Simulation summary

Within DD-PBE0 on HSE06 geometries, substitutional nitrogen on the oxygen site next to an oxygen vacancy (N_O–V_O) in MgO (charge 0, spin 1/2, about C2v symmetry, nucleus: Mg with 1 N at 2.04 Å and 4 O at 2.04 to 2.13 Å, 3.14 Å from the atom with the most spin, mean of 2 alike) is found to have a ²⁵Mg NQCC of -12.7 MHz and a spin-up minus spin-down electron count in the atom's Voronoi cell of 0.096 electrons.
A boron substitutional next to a magnesium substitutional (B_C–Mg_C) in diamond (C) (charge +1, spin 1, about C3v symmetry, nucleus: Mg with 1 B at 1.87 Å and 11 C at 1.92 to 2.57 Å, part of the defect, 1.92 Å from the atom with the most spin) was studied in r2SCAN on HSE06 geometries, where its ²⁵Mg NQCC equals -0.72 MHz and its spin-up minus spin-down electron count in the atom's Voronoi cell equals 0.110 electrons.
Substitutional magnesium on the hafnium site next to a hydrogen interstitial defect (Mg_Hf–H_i) in HfO2 (space group Pca21) (charge 0, spin 1/2, about C1 symmetry, nucleus: Mg with 7 O at 2.05 to 2.41 Å and 1 H at 2.16 Å, part of the defect, 2.1 Å from the atom with the most spin) was studied in DD-PBE0 on HSE06 geometries (remark: this charge is never the stable one; the electron may be partly the host's own), where its ²⁵Mg NQCC equals 7.18 MHz and its spin-up minus spin-down electron count in the atom's Voronoi cell equals -0.005 electrons.
Within DFT-HSE06, substitutional magnesium on the aluminum site next to an aluminum vacancy (Mg_Al–V_Al) in theta-Al2O3 (charge -1, spin 3/2, on the Al site with 4 O at a mean 1.77 Å and the Al site with 6 O at a mean 1.93 Å, about Cs symmetry, nucleus: Mg with 6 O at 1.99 to 2.15 Å, part of the defect, 3.56 Å from the atom with the most spin) (remark: the ground state is unsure) is found to have a ²⁵Mg NQCC of -4.73 MHz, an asymmetry parameter η of 0.49 and a spin-up minus spin-down electron count in the atom's Voronoi cell of 0.000 electrons.
Within PBEsol on HSE06 geometries, substitutional magnesium on the zirconium site next to substitutional yttrium on the zirconium site (Mg_Zr–Y_Zr) in monoclinic ZrO2 (charge 0, spin 1/2, about C1 symmetry, nucleus: Mg with 6 O at 1.98 to 2.30 Å, part of the defect, 2.3 Å from the atom with the most spin) is found to have a ²⁵Mg NQCC of 4.14 MHz and a spin-up minus spin-down electron count in the atom's Voronoi cell of 0.003 electrons.
A magnesium interstitial defect (Mg_i) in Si (charge +1, spin 1/2, about Td symmetry, nucleus: Mg with 10 Si at 2.50 to 2.78 Å, part of the defect and with the most spin) was studied in DFT-HSE06 (remark: probably depends on the cell's size; sensitive to the k-mesh), where its ²⁵Mg NQCC equals 0.00 MHz, its spin-up minus spin-down electron count in the atom's Voronoi cell equals 0.100 electrons, its s-projected spin magnetization within the atom's PAW sphere equals 0.040 electrons and its PAW-sphere p spin population of the atom equals 0.002 electrons.
Within DD-PBE0 on HSE06 geometries, substitutional magnesium on the boron site (Mg_B) in cubic BN (charge +1, spin 1, about C3v symmetry, nucleus: Mg with 4 N at 1.82 to 1.85 Å, part of the defect, 1.85 Å from the atom with the most spin) (remark: probably depends on the cell's size) is found to have a ²⁵Mg NQCC of -14.2 MHz and a spin-up minus spin-down electron count in the atom's Voronoi cell of 0.043 electrons.
Within DFT-HSE06, substitutional magnesium on the silicon site next to substitutional magnesium on the silicon site (Mg_Si–Mg_Si) in 4H-SiC (space group P63mc) (4H polytype, charge -1, spin 3/2, on the hexagonal site of Si and the quasi-cubic site of Si, about C1 symmetry, nucleus: Mg with 4 C at 2.05 to 2.17 Å, part of the defect, 2.07 Å from the atom with the most spin) (remark: the sign means little, as η is near 1) is found to have a ²⁵Mg NQCC of 13.3 MHz and an asymmetry parameter η of 0.95.
Substitutional magnesium on the hafnium site next to substitutional tantalum on the hafnium site (Mg_Hf–Ta_Hf) in ordered Hf0.5Zr0.5O2 (space group Pc) (polar orthorhombic phase, Hf and Zr in alternate (001) planes, charge 0, spin 1/2, about C1 symmetry, nucleus: Mg with 6 O at 2.08 to 2.29 Å, part of the defect, 2.1 Å from the atom with the most spin) was studied in DFT-HSE06, where its ²⁵Mg NQCC equals 4.31 MHz, its asymmetry parameter η equals 0.45, its spin-up minus spin-down electron count in the atom's Voronoi cell equals -0.004 electrons, its s-projected spin magnetization within the atom's PAW sphere equals -0.001 electrons and its PAW-sphere p spin population of the atom equals -0.001 electrons.
Substitutional magnesium on the silicon site next to substitutional magnesium on the silicon site (Mg_Si–Mg_Si) in quartz (SiO2) (space group P3221) (charge -1, spin 1/2, about C1 symmetry, nucleus: Mg with 4 O at 1.84 to 2.20 Å, part of the defect, 4.64 Å from the atom with the most spin) was studied in DD-PBE0 on HSE06 geometries, where its ²⁵Mg NQCC equals 13.2 MHz and its spin-up minus spin-down electron count in the atom's Voronoi cell equals 0.000 electrons.
C on Si's site next to Mg on Si's site in beta-Si3N4 (space group P63/m) (charge -1, spin 1/2, about C1 symmetry, nucleus: Mg with 4 N at 1.94 to 2.02 Å, part of the defect, 3.24 Å from the atom with the most spin) was studied in DFT-HSE06, where its ²⁵Mg NQCC equals 6.54 MHz, its asymmetry parameter η equals 0.29, its spin-up minus spin-down electron count in the atom's Voronoi cell equals -0.002 electrons, its s-projected spin magnetization within the atom's PAW sphere equals -0.001 electrons and its PAW-sphere p spin population of the atom equals -0.001 electrons.
Within DD-PBE0 on HSE06 geometries, substitutional magnesium on the aluminum site next to substitutional zirconium on the aluminum site (Mg_Al–Zr_Al) in AlN (charge +1, spin 1/2, about Cs symmetry, nucleus: Mg with 4 N at 1.99 to 2.18 Å, part of the defect, 2.18 Å from the atom with the most spin) is found to have a ²⁵Mg NQCC of 18.9 MHz and a spin-up minus spin-down electron count in the atom's Voronoi cell of 0.028 electrons.
Within r2SCAN on HSE06 geometries, substitutional magnesium on the titanium site next to substitutional magnesium on the titanium site (Mg_Ti–Mg_Ti) in rutile TiO2 (space group P42/mnm) (charge -1, spin 1/2, about C1 symmetry, nucleus: Mg with 6 O at 1.98 to 2.25 Å, part of the defect, 2.96 Å from the atom with the most spin) (remark: this charge is never the stable one) is found to have a ²⁵Mg NQCC of 8.21 MHz and a spin-up minus spin-down electron count in the atom's Voronoi cell of 0.007 electrons.